DFT results

1. ordered Cd0.75Hg0.25S0.75Se0.25 in P4/mmm: DFT-HSE06 (remark: doubtful: it includes the strain energy of another functional's geometry) E_f -0.44 eV atom⁻¹
2. ordered Ge0.5Si0.5O2 in Pmmm: DFT-PBEsol E_f -2.27 eV atom⁻¹
3. AgPd2Sn4 in R-3m: DFT-r2SCAN E_f -0.27 eV atom⁻¹
4. BeZn2Te2Se in Cm: DFT-PBEsol E_f -0.43 eV atom⁻¹
5. Ag3TlGa2Te6 in I-4: PET-OMAD-S (machine-learned potential) E_f -0.16 eV atom⁻¹
6. WMo3SSe7 in Pm: r²SCAN-L (remark: doubtful: it includes the strain energy of another functional's geometry) E_f -0.71 eV atom⁻¹
7. Cs2NiCl5 in P4/mmm: rMS-RPBEl (remark: doubtful: it includes the strain energy of another functional's geometry) E_f -1.25 eV atom⁻¹
8. TlNiAlF6 in P312: DFT-PBEsol E_f -2.49 eV atom⁻¹
9. BaCaHgP2 in P1, P1 order with 57% unlike pairs: DFT-r2SCAN E_f -0.97 eV atom⁻¹
10. Ba5Ga5Si in P-6m2: DFT-r2SCAN E_f -0.50 eV atom⁻¹
11. C8H14O6S2 in P-1: r²SCAN+D3(BJ) E_f -0.52 eV atom⁻¹
12. Rb2AgNbO4 in I-42m: DFT-PBEsol E_f -1.79 eV atom⁻¹